DFT results

orthorhombic Hf2Ga2Al [Fdd2, orthorhombic] was studied in r2SCAN, where its imaginary part of the dielectric constant due to interband transitions at 3 eV equals 15 and its imaginary part of the dielectric constant due to interband transitions at 5 eV equals 12. orthorhombic Ti3Rh [Immm, orthorhombic] was studied in r2SCAN, where its imaginary part of the dielectric constant due to interband transitions at 3 eV equals 15 and its imaginary part of the dielectric constant due to interband transitions at 5 eV equals 11. Rh2PdSn [I4/mmm] was studied in r2SCAN, where its imaginary part of the dielectric constant due to interband transitions at 3 eV equals 15 and its imaginary part of the dielectric constant due to interband transitions at 5 eV equals 5.6. Zr5Si2Te [I4/mcm] was studied in r2SCAN, where its imaginary part of the dielectric constant due to interband transitions at 0.5 eV equals 47, its imaginary part of the dielectric constant due to interband transitions at 0.75 eV equals 38, its imaginary part of the dielectric constant due to interband transitions at 1 eV equals 31, its imaginary part of the dielectric constant due to interband transitions at 1.25 eV equals 26, its imaginary part of the dielectric constant due to interband transitions at 1.5 eV equals 22 and its imaginary part of the dielectric constant due to interband transitions at 2 eV equals 18. hexagonal CaZnGe [P63/mmc, hexagonal] was studied in r2SCAN, where its imaginary part of the dielectric constant due to interband transitions at 0.5 eV equals 1.9, its imaginary part of the dielectric constant due to interband transitions at 0.75 eV equals 0.05, its imaginary part of the dielectric constant due to interband transitions at 1 eV equals 0.06, its imaginary part of the dielectric constant due to interband transitions at 1.25 eV equals 12, its imaginary part of the dielectric constant due to interband transitions at 1.5 eV equals 31 and its imaginary part of the dielectric constant due to interband transitions at 2 eV equals 27. Within r2SCAN, orthorhombic CaYPt2Ga4 [Amm2, orthorhombic] is found to have an imaginary part of the dielectric constant due to interband transitions at 0.5 eV of 36, an imaginary part of the dielectric constant due to interband transitions at 0.75 eV of 28, an imaginary part of the dielectric constant due to interband transitions at 1 eV of 28, an imaginary part of the dielectric constant due to interband transitions at 1.25 eV of 20, an imaginary part of the dielectric constant due to interband transitions at 1.5 eV of 17 and an imaginary part of the dielectric constant due to interband transitions at 2 eV of 20. Within r2SCAN, orthorhombic Ag5Au6Sb [Immm, orthorhombic] is found to have an imaginary part of the dielectric constant due to interband transitions at 0.5 eV of 133, an imaginary part of the dielectric constant due to interband transitions at 0.75 eV of 74, an imaginary part of the dielectric constant due to interband transitions at 1 eV of 45, an imaginary part of the dielectric constant due to interband transitions at 1.25 eV of 30, an imaginary part of the dielectric constant due to interband transitions at 1.5 eV of 21 and an imaginary part of the dielectric constant due to interband transitions at 2 eV of 12. Within r2SCAN, trigonal Co2AlSi2 [P-3m1, trigonal] is found to have an imaginary part of the dielectric constant due to interband transitions at 0.5 eV of 20, an imaginary part of the dielectric constant due to interband transitions at 0.75 eV of 23, an imaginary part of the dielectric constant due to interband transitions at 1 eV of 8.8, an imaginary part of the dielectric constant due to interband transitions at 1.25 eV of 9.5, an imaginary part of the dielectric constant due to interband transitions at 1.5 eV of 16 and an imaginary part of the dielectric constant due to interband transitions at 2 eV of 12. Within r2SCAN, tetragonal CaIn15Sn4 [P4/mmm, tetragonal] is found to have an imaginary part of the dielectric constant due to interband transitions at 3 eV of 6.2 and an imaginary part of the dielectric constant due to interband transitions at 5 eV of 1.5. Within r2SCAN, Sc2HfRh5B2 [P4/mbm] is found to have an imaginary part of the dielectric constant due to interband transitions at 3 eV of 14 and an imaginary part of the dielectric constant due to interband transitions at 5 eV of 14. Pd5GeSi [P4/mmm] was studied in r2SCAN, where its imaginary part of the dielectric constant due to interband transitions at 3 eV equals 12 and its imaginary part of the dielectric constant due to interband transitions at 5 eV equals 6.3. Within r2SCAN, CaSn2 [Cmmm] is found to have an imaginary part of the dielectric constant due to interband transitions at 3 eV of 9.0 and an imaginary part of the dielectric constant due to interband transitions at 5 eV of 4.4.